As vacancy with added NH near the interface of Al2O3 on cation-terminated In0.5Ga0.5As(001), 2.0 Å into In₀.₅Ga₀.₅As from interface 1 (cation-terminated top (001) face of In₀.₅Ga₀.₅As, in contact with Al₂O₃) by DFT-HSE06 (remark: one site in one model; shallow levels aren't counted) => charge state stable throughout the band gap of In₀.₅Ga₀.₅As 1 e